Relaxed structures from a DFT study of Na on Al's site in Ga3AlAs4 (P-43m)

They can include metastable forms and reference structures, such as a clean host or a free molecule. Learned potentials proposed many of the starting structures, and made any amorphous part.

A periodic cell (Al11As48Ga36Na, charge -1, atomic moments summing to 0.5 μB), relaxed in r2SCAN:
96
Lattice="5.6712 11.3425 5.6712 5.6712 5.6712 -11.3425 -5.6712 11.3425 -5.6712" pbc="T T T"
Na 0.21 17.226 -16.79
As 1.395 15.571 -12.774
Ga 2.835 14.173 -11.356
Al 0.002 17.008 -11.354
Al 0.007 11.341 -11.35
Ga 2.835 19.853 -11.332
As 4.24 9.916 -9.955
As 1.425 12.757 -9.932
As -1.42 15.589 -9.939
As 4.259 15.582 -9.929
As 1.412 18.424 -9.929
As 4.256 21.279 -9.931
Ga 2.836 11.328 -8.518
Ga -0.005 14.166 -8.52
Ga 5.685 14.18 -8.494
Ga 2.847 17.009 -8.515
Ga 5.671 19.852 -8.516
Ga 2.83 22.685 -8.501
Ga 5.594 25.501 -8.525
Ga 5.627 8.572 -8.444
As 4.237 7.062 -7.099
As 1.409 9.921 -7.096
As -1.422 12.735 -7.116
As 4.248 12.754 -7.095
As 1.422 15.585 -7.11
As 7.11 15.592 -7.086
As 4.263 18.424 -7.095
As 1.416 21.267 -7.082
As 7.067 21.294 -7.106
As 4.243 24.077 -7.058
As 7.093 9.976 -7.041
Al -0.002 5.67 -5.669
Ga 2.827 8.491 -5.685
Al -0.006 11.34 -5.676
Ga -2.76 14.245 -5.721
Ga 2.841 14.181 -5.675
Al 0.039 17.034 -5.701
Al 5.687 17.006 -5.68
Ga 8.493 19.833 -5.749
Ga 2.855 19.851 -5.676
Al 5.645 11.361 -5.639
Ga 8.512 14.178 -5.624
As 1.417 7.083 -4.251
As -1.423 9.902 -4.281
As 4.238 9.91 -4.258
As 1.421 12.751 -4.263
As 4.264 15.594 -4.26
As -1.364 15.651 -4.252
As 1.436 18.423 -4.278
As 7.108 18.415 -4.269
As 4.299 21.257 -4.284
As 7.066 12.749 -4.239
As 9.891 15.567 -4.226
As -3.92 13.088 -3.93
Ga 5.688 19.825 -2.862
Ga 2.831 22.603 -2.858
Ga 2.833 5.657 -2.839
Ga -0.006 8.501 -2.842
Ga 5.673 8.51 -2.835
Ga -2.769 11.292 -2.775
Ga 2.833 11.333 -2.83
Ga 0.019 14.183 -2.841
Ga 5.668 14.177 -2.82
Ga 8.489 16.934 -2.847
Ga 2.848 17.015 -2.846
Ga 0.055 19.857 -2.831
As 1.397 4.241 -1.439
As -1.42 7.076 -1.426
As 4.253 7.085 -1.427
As 1.418 9.91 -1.416
As -1.372 12.77 -1.379
As 4.25 12.75 -1.412
As 1.42 15.608 -1.419
As 7.063 15.587 -1.382
As 4.291 18.406 -1.433
As -1.41 18.455 -1.417
As 1.448 21.248 -1.446
Ga 2.825 19.834 -0.083
Al 0.006 5.664 -0.004
Ga 2.853 8.508 0.01
Al 0.023 11.327 0.018
Al 5.67 11.337 0.013
Ga 2.833 14.18 -0.002
Ga 8.485 14.155 0.007
Al 0 17.032 -0.006
As 1.417 7.087 1.413
As 4.262 9.921 1.432
As 7.084 12.746 1.434
As 1.412 12.759 1.409
As 4.242 15.625 1.392
As 1.413 18.453 1.405
Ga 2.849 5.694 2.845
Ga 2.854 11.376 2.847
Ga 5.601 14.161 2.815
Ga 2.815 17.02 2.811
As 4.231 12.785 4.225

A periodic cell (Al5As24Ga18Na, charge +1, net moment 3 μB), relaxed in HSE06:
48
Lattice="-5.6712 -5.6712 5.6712 -5.6712 5.6712 5.6712 -5.6712 0 -11.3425" pbc="T T T"
As -9.95 -1.42 -7.059
As -7.077 1.408 -7.102
As -9.929 4.257 -7.081
Ga -8.43 -2.79 -5.715
Al -5.653 0.009 -5.695
Ga -8.51 2.849 -5.703
As -7.046 -1.392 -4.261
As -9.895 1.406 -4.279
As -9.699 -4.069 -4.082
As -13.002 3.957 -4.006
Ga -8.486 0.002 -2.854
Ga -2.869 -0.043 -2.911
Ga -11.361 -2.798 -2.814
Ga -14.187 -0.032 -2.814
Ga -11.261 2.76 -2.788
As -9.902 -1.393 -1.418
As -4.253 -1.414 -1.429
As -12.748 1.376 -1.408
As -7.074 1.418 -1.437
As -9.905 4.253 -1.414
Ga -8.492 -2.826 -0.02
Al -11.326 -0.01 0.022
Al -5.667 0.014 -0.029
Ga -8.493 2.817 -0.012
Na -0.245 0.13 0.216
As -9.926 -4.235 1.376
As -12.741 -1.438 1.399
As -7.086 -1.391 1.383
As -9.912 1.417 1.409
As -4.255 1.411 1.403
As -7.076 4.233 1.397
Ga -11.334 -2.843 2.82
Ga -5.62 -2.79 2.764
Ga -8.495 0.003 2.823
Ga -11.325 2.834 2.818
Ga -5.648 2.854 2.839
Ga -14.109 -0.045 2.862
Ga -2.89 0.02 2.878
As -7.279 -4.05 4.014
As -9.938 -1.396 4.226
As -7.066 1.409 4.229
As -12.731 1.433 4.258
Ga -8.553 2.759 5.604
Ga -8.546 -2.789 5.687
Al -11.356 -0.012 5.665
Al -5.684 0.012 5.684
As -7.088 -1.408 7.083
As -9.931 1.37 7.087

A periodic cell (Al5As24Ga18Na, charge -1, net moment 1 μB), relaxed in HSE06:
48
Lattice="-5.6712 -5.6712 5.6712 -5.6712 5.6712 5.6712 -5.6712 0 -11.3425" pbc="T T T"
As -7.105 1.348 -7.129
Ga -8.541 2.802 -5.77
Ga -8.439 -2.765 -5.748
Al -5.638 0.018 -5.714
Na -11.141 -5.413 -5.434
As -7.047 -1.37 -4.267
As -9.948 1.424 -4.274
As -9.568 -3.894 -3.895
Ga -8.53 0.015 -2.867
Ga -11.44 2.795 -2.856
Ga -5.679 2.834 -2.856
Ga -11.429 -2.767 -2.779
Ga -5.661 -2.819 -2.832
Ga -2.831 0.031 -2.845
As -7.068 -4.241 -1.388
As -9.942 -1.368 -1.389
As -4.233 -1.427 -1.426
As -12.785 1.343 -1.411
As -7.098 1.415 -1.445
As -9.955 4.203 -1.439
Ga -8.514 -2.813 -0.003
Al -5.657 0.008 -0.047
Ga -8.508 2.828 -0.008
Al -11.365 0.014 0.05
As -9.935 -4.249 1.383
As -12.785 -1.463 1.381
As -7.087 -1.371 1.366
As -9.928 1.422 1.427
As -4.243 1.387 1.375
As -7.104 4.229 1.427
Ga -5.755 -2.851 2.804
Ga -2.862 -0.104 2.786
Ga -8.506 -0.005 2.839
Ga -5.629 2.809 2.822
Ga -14.117 -0.077 2.897
As -7.124 -4.236 4.202
As -9.975 -1.387 4.241
As -4.315 -1.436 4.245
As -7.097 1.42 4.247
As -4.277 4.218 4.241
Ga -8.531 -2.857 5.576
Al -11.362 -0.013 5.707
Al -5.686 -0.003 5.662
Ga -8.519 2.804 5.716
As -7.11 -1.431 7.029
As -9.957 1.381 7.109
As -7.115 4.199 7.085
Ga -8.549 -0.1 8.503

A periodic cell (Al5As24Ga18Na, charge -2), relaxed in HSE06:
48
Lattice="-5.6712 -5.6712 5.6712 -5.6712 5.6712 5.6712 -5.6712 0 -11.3425" pbc="T T T"
As -7.06 1.372 -7.135
Na -11.348 -5.643 -5.656
Al -5.643 0.006 -5.718
Ga -8.489 2.796 -5.747
Ga -8.488 -2.808 -5.619
As -7.041 -1.362 -4.257
As -9.931 1.435 -4.259
As -9.834 -4.146 -4.158
As -12.831 4.144 -4.18
Ga -8.519 0.014 -2.85
Ga -2.843 0.061 -2.858
Ga -11.295 -2.807 -2.818
Ga -5.666 -2.811 -2.821
Ga -14.168 -0.08 -2.831
Ga -11.414 2.788 -2.805
As -7.064 -4.235 -1.375
As -9.937 -1.354 -1.372
As -4.217 -1.424 -1.426
As -12.786 1.369 -1.361
As -7.089 1.433 -1.438
As -9.919 4.235 -1.446
Al -5.651 0.01 -0.061
Ga -8.507 -2.799 -0.001
Ga -8.509 2.846 -0.004
Al -11.365 0.008 0.061
As -9.95 -4.234 1.373
As -12.799 -1.426 1.423
As -7.078 -1.352 1.369
As -9.926 1.433 1.435
As -4.227 1.372 1.36
As -7.099 4.232 1.442
Ga -11.35 -2.812 2.818
Ga -5.718 -2.807 2.812
Ga -2.851 -0.081 2.83
Ga -8.497 0.014 2.846
Ga -5.6 2.792 2.804
Ga -14.169 0.061 2.854
As -7.169 -4.153 4.155
As -4.197 4.159 4.187
As -9.972 -1.365 4.255
As -4.283 -1.427 4.284
As -7.084 1.434 4.255
Ga -8.521 -2.814 5.61
Al -11.373 0.002 5.716
Al -5.674 0.003 5.672
Ga -8.531 2.792 5.738
As -7.063 -1.429 7.058
As -9.957 1.37 7.13

A periodic cell (Al5As24Ga18Na, charge -1, net moment 1 μB), relaxed in HSE06:
48
Lattice="-5.6712 -5.6712 5.6712 -5.6712 5.6712 5.6712 -5.6712 0 -11.3425" pbc="T T T"
As -7.028 1.42 -7.127
Ga -8.479 2.85 -5.764
Al -5.647 0.006 -5.711
Ga -8.501 -2.822 -5.627
As -7.051 -1.376 -4.271
As -9.888 1.429 -4.293
As -9.887 -4.209 -4.232
As -13.094 3.904 -3.916
Ga -11.262 -2.8 -2.859
Ga -8.491 0.018 -2.852
Ga -2.816 0.086 -2.874
Ga -5.658 -2.811 -2.846
Ga -14.175 -0.065 -2.827
Ga -11.266 2.757 -2.765
As -4.228 -1.384 -1.46
As -7.054 -4.221 -1.398
As -9.92 -1.354 -1.4
As -12.777 1.393 -1.386
As -7.067 1.441 -1.444
As -9.875 4.278 -1.437
Ga -8.499 -2.797 -0.021
Al -11.342 0.015 0.035
Al -5.658 0.011 -0.045
Ga -8.48 2.852 -0.009
Na -0.226 -0.186 0.222
As -4.236 1.42 1.341
As -9.937 -4.227 1.363
As -12.773 -1.407 1.406
As -7.073 -1.372 1.379
As -9.911 1.445 1.412
As -7.079 4.26 1.423
Ga -11.332 -2.804 2.805
Ga -5.717 -2.82 2.829
Ga -8.493 0.019 2.822
Ga -14.15 0.088 2.815
Ga -5.582 2.852 2.804
Ga -2.908 0.061 2.889
As -7.113 -4.211 4.207
As -9.947 -1.363 4.239
As -7.05 1.433 4.218
As -4.239 4.236 4.236
As -4.281 -1.422 4.281
Ga -8.489 -2.803 5.585
Ga -8.576 2.756 5.606
Al -11.356 0.012 5.684
Al -5.683 0.01 5.681
As -7.072 -1.419 7.066
As -9.945 1.39 7.123

A periodic cell (Al5As24Ga18Na, charge +2), relaxed in HSE06:
48
Lattice="-5.6712 -5.6712 5.6712 -5.6712 5.6712 5.6712 -5.6712 0 -11.3425" pbc="T T T"
Na -5.69 0.014 -11.213
As -7.072 1.404 -7.095
Ga -8.437 -2.77 -5.724
Al -5.646 0.01 -5.673
Ga -8.471 2.805 -5.637
As -9.918 1.405 -4.261
As -7.056 -1.385 -4.246
As -9.673 -4.003 -4.019
Ga -2.869 -0.034 -2.885
Ga -11.392 -2.772 -2.797
Ga -8.493 0.008 -2.846
Ga -11.278 2.787 -2.791
Ga -5.664 2.824 -2.838
As -7.076 -4.221 -1.411
As -9.904 -1.384 -1.409
As -4.264 -1.414 -1.429
As -12.75 1.395 -1.402
As -7.085 1.422 -1.428
As -9.92 4.255 -1.404
Ga -8.501 -2.819 -0.007
Al -11.329 -0.001 0.026
Al -5.68 0.001 -0.031
Ga -8.508 2.812 -0.009
As -9.928 -4.228 1.388
As -12.737 -1.424 1.414
As -7.099 -1.388 1.398
As -9.925 1.421 1.414
As -4.261 1.403 1.393
As -7.106 4.248 1.391
Ga -5.641 -2.79 2.783
Ga -8.516 0.002 2.826
Ga -11.334 2.837 2.822
Ga -5.731 2.805 2.791
Ga -14.126 -0.059 2.875
Ga -2.893 0.034 2.878
As -7.257 -4.075 4.07
As -9.949 -1.393 4.231
As -7.101 1.405 4.244
As -4.287 -1.414 4.279
Ga -8.567 2.78 5.617
Ga -8.56 -2.79 5.682
Al -11.373 -0.017 5.658
Al -5.684 0.026 5.671
As -7.086 -1.41 7.06
As -9.966 1.383 7.079
As -7.324 4.008 7.317
Ga -8.475 0.036 8.469
As -9.759 -1.585 9.751

A periodic cell (Al5As24Ga18Na, charge +4), relaxed in HSE06:
48
Lattice="-5.6712 -5.6712 5.6712 -5.6712 5.6712 5.6712 -5.6712 0 -11.3425" pbc="T T T"
As -7.054 1.396 -7.099
As -9.969 -1.423 -7.04
Ga -8.454 -2.778 -5.705
Al -5.648 0 -5.647
Ga -8.456 2.807 -5.614
Na -11.339 5.531 -5.615
As -9.912 1.414 -4.255
As -7.068 -1.386 -4.23
As -9.7 -4.034 -4.037
Ga -2.87 -0.052 -2.875
Ga -11.378 -2.784 -2.807
Ga -8.491 0.013 -2.838
Ga -11.237 2.819 -2.791
Ga -5.67 2.828 -2.829
As -7.081 -4.205 -1.413
As -9.895 -1.382 -1.411
As -4.287 -1.398 -1.42
As -12.765 1.416 -1.411
As -7.093 1.432 -1.417
As -9.915 4.276 -1.39
Ga -8.508 -2.823 -0.005
Al -11.311 0.01 0.019
Al -5.705 0.007 -0.016
Ga -8.503 2.824 -0.006
As -9.933 -4.211 1.403
As -12.733 -1.405 1.408
As -7.122 -1.394 1.413
As -9.919 1.441 1.412
As -4.248 1.407 1.403
As -7.095 4.277 1.386
As -1.734 -1.728 1.726
Ga -5.637 -2.791 2.808
Ga -8.524 0.009 2.828
Ga -11.345 2.831 2.819
Ga -5.764 2.82 2.782
Ga -14.135 -0.058 2.866
Ga -2.906 0.052 2.899
As -7.285 -4.066 4.057
As -9.949 -1.385 4.224
As -7.098 1.411 4.242
Al -11.367 0 5.636
Ga -8.562 2.806 5.579
Ga -8.557 -2.785 5.686
Al -5.681 0.054 5.679
As -7.068 -1.425 7.051
As -9.959 1.408 7.091
Ga -8.453 0.063 8.447
As -9.651 -1.683 9.636

A periodic cell (Al5As24Ga18Na), relaxed in HSE06:
48
Lattice="-5.6712 -5.6712 5.6712 -5.6712 5.6712 5.6712 -5.6712 0 -11.3425" pbc="T T T"
As -7.075 1.397 -7.115
Ga -8.493 -2.824 -5.675
Al -5.674 -0.006 -5.701
Ga -8.483 2.831 -5.695
As -7.073 -1.396 -4.254
As -9.93 1.437 -4.267
As -4.281 1.421 -4.29
As -9.751 -4.141 -4.073
Ga -14.119 0.008 -2.881
Ga -8.516 0.013 -2.853
Ga -2.883 -0.005 -2.887
Ga -11.321 -2.811 -2.811
Ga -5.677 -2.832 -2.829
Ga -11.351 2.834 -2.819
As -7.064 -4.246 -1.382
As -9.921 -1.376 -1.391
As -4.259 -1.415 -1.426
As -12.754 1.404 -1.393
As -7.09 1.423 -1.437
As -9.917 4.242 -1.411
Ga -8.511 -2.825 -0.001
Na -16.984 0.006 0.026
Al -11.341 0.011 0.037
Al -5.679 0.01 -0.034
Ga -8.51 2.818 -0.003
As -12.756 -1.421 1.424
As -7.096 -1.377 1.387
As -9.927 1.423 1.436
As -4.26 1.41 1.387
As -7.109 4.246 1.407
As -1.571 -1.505 1.565
Ga -11.337 -2.833 2.827
Ga -5.713 -2.823 2.811
Ga -8.502 0.01 2.849
Ga -5.679 2.836 2.811
Ga -14.125 -0.019 2.893
Ga -2.899 0.005 2.866
As -7.222 -4.186 4.108
As -9.944 -1.395 4.253
As -4.301 -1.439 4.283
As -7.091 1.438 4.263
Ga -8.517 -2.834 5.645
Al -11.345 -0.009 5.699
Al -5.674 0.027 5.668
Ga -8.538 2.831 5.694
As -7.052 -1.441 7.045
As -9.951 1.399 7.11
As -9.768 -1.508 9.764

A periodic cell (Al5As24Ga18Na, net moment 2 μB), relaxed in HSE06:
48
Lattice="-5.6712 -5.6712 5.6712 -5.6712 5.6712 5.6712 -5.6712 0 -11.3425" pbc="T T T"
As -9.947 -1.441 -7.065
As -7.111 1.36 -7.107
Na -11.338 -5.257 -5.659
Ga -8.426 -2.807 -5.715
Al -5.655 0.002 -5.708
Ga -8.538 2.82 -5.734
As -7.047 -1.393 -4.252
As -9.93 1.412 -4.267
As -4.275 1.418 -4.286
As -9.619 -3.996 -3.942
Ga -2.903 -0.092 -2.909
Ga -8.521 -0.002 -2.859
Ga -11.397 2.814 -2.866
Ga -11.392 -2.808 -2.762
Ga -14.185 -0.102 -2.812
Ga -5.687 2.825 -2.846
As -4.251 -1.454 -1.395
As -9.926 -1.385 -1.384
As -12.759 1.366 -1.423
As -7.096 1.403 -1.435
As -9.944 4.206 -1.421
Ga -8.507 -2.835 -0.003
Al -11.351 0.011 0.038
Al -5.666 0.009 -0.038
Ga -8.509 2.81 -0.004
As -12.765 -1.453 1.392
As -7.09 -1.388 1.384
As -9.918 1.403 1.434
As -4.257 1.367 1.421
As -7.075 4.205 1.416
Ga -5.62 -2.811 2.76
Ga -2.832 -0.104 2.808
Ga -11.331 2.826 2.841
Ga -14.113 -0.091 2.905
Ga -8.496 -0.003 2.856
Ga -5.621 2.818 2.862
As -7.388 -4.005 3.946
As -9.969 -1.394 4.249
As -12.738 1.417 4.283
As -7.085 1.412 4.263
As -4.274 4.249 4.267
Ga -8.589 -2.807 5.708
Al -11.361 -0.001 5.706
Al -5.673 -0.002 5.67
Ga -8.479 2.817 5.729
As -7.069 -1.442 7.062
As -9.905 1.359 7.102
As -7.075 4.243 7.075

A periodic cell (Al5As24Ga18Na, charge +1, net moment 3 μB), relaxed in DD-RSH-CAM:
48
Lattice="-5.6712 -5.6712 5.6712 -5.6712 5.6712 5.6712 -5.6712 0 -11.3425" pbc="T T T"
As -9.955 -1.417 -7.054
As -7.076 1.408 -7.102
As -9.932 4.261 -7.078
Ga -8.431 -2.791 -5.716
Al -5.655 0.012 -5.696
Ga -8.509 2.849 -5.701
As -7.043 -1.389 -4.265
As -9.897 1.402 -4.282
As -9.708 -4.079 -4.094
As -12.998 3.961 -4.01
Ga -8.486 -0.001 -2.855
Ga -2.867 -0.043 -2.909
Ga -11.358 -2.799 -2.817
Ga -14.186 -0.027 -2.814
Ga -11.258 2.762 -2.79
As -9.907 -1.39 -1.415
As -4.256 -1.41 -1.425
As -12.743 1.375 -1.404
As -7.073 1.416 -1.436
As -9.908 4.258 -1.411
Ga -8.492 -2.825 -0.021
Al -11.325 -0.009 0.024
Al -5.667 0.017 -0.028
Ga -8.494 2.818 -0.013
Na -0.247 0.125 0.218
As -9.927 -4.238 1.373
As -12.737 -1.436 1.397
As -7.081 -1.388 1.379
As -9.914 1.416 1.409
As -4.255 1.411 1.402
As -7.075 4.236 1.394
Ga -11.331 -2.844 2.82
Ga -5.619 -2.79 2.766
Ga -8.494 0 2.823
Ga -11.326 2.835 2.819
Ga -5.652 2.855 2.839
Ga -14.112 -0.045 2.859
Ga -2.89 0.019 2.877
As -7.267 -4.06 4.022
As -9.941 -1.393 4.23
As -7.063 1.405 4.232
As -12.73 1.43 4.26
Ga -8.551 2.76 5.603
Ga -8.543 -2.791 5.684
Al -11.357 -0.011 5.664
Al -5.687 0.011 5.687
As -7.088 -1.408 7.084
As -9.934 1.368 7.084

A periodic cell (Al5As24Ga18Na, charge -1, net moment 1 μB), relaxed in DD-RSH-CAM:
48
Lattice="-5.6712 -5.6712 5.6712 -5.6712 5.6712 5.6712 -5.6712 0 -11.3425" pbc="T T T"
As -7.105 1.343 -7.127
Ga -8.44 -2.766 -5.751
Ga -8.543 2.803 -5.772
Al -5.637 0.018 -5.715
Na -11.135 -5.404 -5.426
As -7.045 -1.368 -4.272
As -9.95 1.423 -4.276
As -9.566 -3.892 -3.894
Ga -8.531 0.012 -2.868
Ga -11.441 2.795 -2.858
Ga -5.678 2.833 -2.857
Ga -11.432 -2.768 -2.78
Ga -5.664 -2.82 -2.832
Ga -2.829 0.03 -2.843
As -7.067 -4.246 -1.386
As -9.947 -1.365 -1.387
As -4.236 -1.426 -1.424
As -12.783 1.338 -1.41
As -7.096 1.411 -1.444
As -9.959 4.203 -1.438
Ga -8.514 -2.813 -0.005
Al -5.656 0.009 -0.048
Ga -8.508 2.827 -0.009
Al -11.365 0.014 0.052
As -9.935 -4.253 1.381
As -12.784 -1.464 1.377
As -7.083 -1.368 1.363
As -9.93 1.419 1.426
As -4.245 1.387 1.373
As -7.102 4.23 1.426
Ga -5.755 -2.851 2.805
Ga -2.861 -0.106 2.783
Ga -8.505 -0.007 2.839
Ga -5.629 2.811 2.824
Ga -14.12 -0.08 2.895
As -7.115 -4.244 4.21
As -9.978 -1.385 4.245
As -4.319 -1.433 4.246
As -7.094 1.418 4.249
As -4.287 4.228 4.251
Ga -8.53 -2.859 5.576
Al -11.362 -0.012 5.709
Al -5.686 -0.002 5.662
Ga -8.517 2.806 5.716
As -7.11 -1.428 7.025
As -9.957 1.38 7.108
As -7.106 4.207 7.076
Ga -8.552 -0.102 8.505

A periodic cell (Al5As24Ga18Na, charge -2), relaxed in DD-RSH-CAM:
48
Lattice="-5.6712 -5.6712 5.6712 -5.6712 5.6712 5.6712 -5.6712 0 -11.3425" pbc="T T T"
As -7.059 1.37 -7.133
Na -11.349 -5.641 -5.655
Al -5.642 0.006 -5.72
Ga -8.49 2.796 -5.747
Ga -8.489 -2.808 -5.622
As -7.038 -1.36 -4.262
As -9.933 1.433 -4.262
As -9.838 -4.149 -4.163
As -12.825 4.148 -4.186
Ga -8.52 0.012 -2.851
Ga -2.842 0.059 -2.857
Ga -11.297 -2.806 -2.818
Ga -5.668 -2.812 -2.821
Ga -14.169 -0.079 -2.829
Ga -11.413 2.788 -2.806
As -7.063 -4.239 -1.372
As -9.941 -1.351 -1.369
As -4.218 -1.423 -1.425
As -12.784 1.367 -1.358
As -7.087 1.43 -1.438
As -9.92 4.236 -1.445
Al -5.65 0.01 -0.063
Ga -8.507 -2.799 -0.001
Ga -8.509 2.845 -0.004
Al -11.366 0.008 0.063
As -9.951 -4.238 1.371
As -12.798 -1.425 1.421
As -7.074 -1.349 1.366
As -9.928 1.43 1.434
As -4.23 1.37 1.357
As -7.097 4.233 1.441
Ga -11.349 -2.812 2.818
Ga -5.715 -2.806 2.812
Ga -2.85 -0.08 2.828
Ga -8.496 0.012 2.847
Ga -5.6 2.793 2.804
Ga -14.17 0.059 2.853
As -7.164 -4.157 4.159
As -4.204 4.164 4.193
As -9.975 -1.363 4.259
As -4.285 -1.423 4.285
As -7.081 1.433 4.257
Ga -8.52 -2.813 5.612
Al -11.374 0.002 5.718
Al -5.674 0.004 5.672
Ga -8.531 2.792 5.737
As -7.062 -1.425 7.056
As -9.958 1.367 7.128

A periodic cell (Al5As24Ga18Na, charge -1, net moment 1 μB), relaxed in DD-RSH-CAM:
48
Lattice="-5.6712 -5.6712 5.6712 -5.6712 5.6712 5.6712 -5.6712 0 -11.3425" pbc="T T T"
As -7.025 1.418 -7.125
Ga -8.481 2.852 -5.767
Al -5.646 0.005 -5.712
Ga -8.502 -2.823 -5.63
As -7.049 -1.375 -4.275
As -9.889 1.428 -4.299
As -9.893 -4.215 -4.24
As -13.095 3.905 -3.915
Ga -11.262 -2.8 -2.861
Ga -8.493 0.017 -2.853
Ga -2.814 0.085 -2.874
Ga -5.658 -2.811 -2.846
Ga -14.175 -0.064 -2.825
Ga -11.264 2.758 -2.767
As -4.229 -1.381 -1.459
As -7.052 -4.225 -1.395
As -9.924 -1.351 -1.398
As -12.774 1.391 -1.384
As -7.065 1.438 -1.443
As -9.875 4.28 -1.436
Ga -8.499 -2.797 -0.021
Al -11.343 0.015 0.037
Al -5.657 0.01 -0.046
Ga -8.48 2.852 -0.01
Na -0.234 -0.189 0.229
As -4.239 1.419 1.337
As -9.938 -4.231 1.36
As -12.773 -1.407 1.405
As -7.069 -1.371 1.377
As -9.913 1.442 1.411
As -7.077 4.261 1.423
Ga -11.331 -2.804 2.805
Ga -5.714 -2.82 2.83
Ga -8.491 0.019 2.823
Ga -14.151 0.089 2.813
Ga -5.579 2.854 2.805
Ga -2.907 0.063 2.888
As -7.106 -4.217 4.213
As -9.949 -1.361 4.243
As -7.045 1.432 4.22
As -4.248 4.247 4.245
As -4.283 -1.418 4.283
Ga -8.487 -2.804 5.585
Ga -8.575 2.756 5.604
Al -11.356 0.012 5.686
Al -5.683 0.011 5.681
As -7.071 -1.416 7.065
As -9.946 1.388 7.121

A periodic cell (Al5As24Ga18Na, charge +2, net moment 2 μB), relaxed in DD-RSH-CAM:
48
Lattice="-5.6712 -5.6712 5.6712 -5.6712 5.6712 5.6712 -5.6712 0 -11.3425" pbc="T T T"
Na -5.685 0.019 -11.198
As -7.071 1.4 -7.092
Ga -8.438 -2.773 -5.731
Al -5.647 0.009 -5.674
Ga -8.477 2.81 -5.643
As -9.921 1.404 -4.267
As -7.056 -1.384 -4.249
As -9.67 -4 -4.018
Ga -2.864 -0.031 -2.88
Ga -11.397 -2.774 -2.8
Ga -8.495 0.009 -2.85
Ga -11.277 2.789 -2.794
Ga -5.662 2.823 -2.838
As -7.076 -4.222 -1.411
As -9.906 -1.382 -1.408
As -4.265 -1.412 -1.428
As -12.746 1.39 -1.403
As -7.083 1.419 -1.426
As -9.924 4.257 -1.4
Ga -8.503 -2.819 -0.005
Al -11.33 -0.002 0.026
Al -5.678 0.001 -0.033
Ga -8.507 2.812 -0.008
As -9.931 -4.233 1.386
As -12.735 -1.424 1.41
As -7.095 -1.385 1.394
As -9.927 1.417 1.41
As -4.263 1.401 1.389
As -7.104 4.25 1.391
Ga -5.643 -2.794 2.786
Ga -8.514 0 2.828
Ga -11.333 2.836 2.821
Ga -5.726 2.809 2.794
Ga -14.129 -0.064 2.872
Ga -2.893 0.034 2.875
As -7.238 -4.092 4.087
As -9.952 -1.39 4.235
As -7.097 1.405 4.245
As -4.292 -1.411 4.281
Ga -8.565 2.781 5.617
Ga -8.556 -2.795 5.678
Al -11.376 -0.018 5.657
Al -5.686 0.026 5.67
As -7.086 -1.406 7.055
As -9.971 1.381 7.075
As -7.317 4.015 7.309
Ga -8.48 0.033 8.471
As -9.777 -1.565 9.767

A periodic cell (Al5As24Ga18Na, charge +4), relaxed in DD-RSH-CAM:
48
Lattice="-5.6712 -5.6712 5.6712 -5.6712 5.6712 5.6712 -5.6712 0 -11.3425" pbc="T T T"
As -7.051 1.392 -7.095
As -9.973 -1.42 -7.036
Ga -8.453 -2.78 -5.707
Al -5.648 0 -5.645
Ga -8.457 2.808 -5.613
Na -11.34 5.527 -5.612
As -9.915 1.412 -4.257
As -7.066 -1.383 -4.234
As -9.707 -4.042 -4.045
Ga -2.869 -0.054 -2.873
Ga -11.379 -2.785 -2.808
Ga -8.492 0.012 -2.838
Ga -11.236 2.821 -2.792
Ga -5.67 2.828 -2.829
As -7.08 -4.208 -1.412
As -9.898 -1.38 -1.408
As -4.292 -1.394 -1.417
As -12.759 1.413 -1.408
As -7.091 1.43 -1.415
As -9.918 4.281 -1.386
Ga -8.508 -2.825 -0.005
Al -11.309 0.01 0.02
Al -5.707 0.007 -0.016
Ga -8.502 2.826 -0.006
As -9.934 -4.214 1.402
As -12.728 -1.402 1.404
As -7.119 -1.392 1.41
As -9.92 1.44 1.41
As -4.254 1.405 1.399
As -7.092 4.281 1.382
As -1.732 -1.723 1.723
Ga -5.636 -2.793 2.809
Ga -8.523 0.007 2.828
Ga -11.346 2.831 2.819
Ga -5.765 2.822 2.783
Ga -14.135 -0.06 2.865
Ga -2.908 0.054 2.9
As -7.276 -4.076 4.066
As -9.951 -1.383 4.227
As -7.096 1.408 4.245
Al -11.367 0.001 5.634
Ga -8.561 2.807 5.577
Ga -8.557 -2.787 5.686
Al -5.681 0.056 5.679
As -7.065 -1.422 7.047
As -9.962 1.405 7.086
Ga -8.452 0.065 8.446
As -9.656 -1.675 9.641

A periodic cell (Al5As24Ga18Na), relaxed in DD-RSH-CAM:
48
Lattice="-5.6712 -5.6712 5.6712 -5.6712 5.6712 5.6712 -5.6712 0 -11.3425" pbc="T T T"
As -7.073 1.393 -7.112
Ga -8.493 -2.825 -5.679
Al -5.674 -0.007 -5.702
Ga -8.484 2.832 -5.696
As -7.072 -1.395 -4.258
As -9.932 1.437 -4.27
As -4.282 1.417 -4.292
As -9.754 -4.143 -4.075
Ga -14.116 0.009 -2.882
Ga -8.517 0.012 -2.855
Ga -2.883 -0.008 -2.887
Ga -11.324 -2.81 -2.81
Ga -5.679 -2.832 -2.829
Ga -11.349 2.835 -2.82
As -9.925 -1.372 -1.388
As -4.262 -1.414 -1.424
As -12.749 1.401 -1.392
As -7.087 1.42 -1.437
As -9.919 4.243 -1.408
Ga -8.51 -2.824 -0.001
Na -16.984 0.01 0.027
Al -11.342 0.01 0.038
Al -5.679 0.01 -0.035
Ga -8.511 2.815 -0.003
As -12.754 -1.42 1.422
As -7.093 -1.374 1.385
As -9.929 1.419 1.436
As -4.266 1.408 1.386
As -7.107 4.247 1.403
As -1.567 -1.499 1.56
Ga -11.335 -2.834 2.828
Ga -5.71 -2.822 2.81
Ga -5.681 2.838 2.812
Ga -14.126 -0.022 2.893
Ga -8.501 0.009 2.85
Ga -2.901 0.006 2.867
As -7.218 -4.188 4.11
As -9.945 -1.394 4.256
As -4.305 -1.435 4.286
As -12.734 1.421 4.292
As -7.089 1.437 4.267
Ga -8.516 -2.836 5.649
Al -11.344 -0.01 5.699
Al -5.674 0.03 5.668
Ga -8.538 2.831 5.694
As -7.048 -1.438 7.042
As -9.952 1.396 7.107
As -9.773 -1.5 9.768
